Computed values

HSE06 on r2SCAN geometries gives an O atom (bonded to 1 In, 1 Ga and 1 Zn at 1.83 to 2.19 Å) in low-density non-crystalline InGaZnO4 (mass density 5.24 g/cm³) (pristine, quenched model 7) (remark: such values missed their lab check; a learned potential made the glass) a C_Q(¹⁷O) of 5.50 MHz.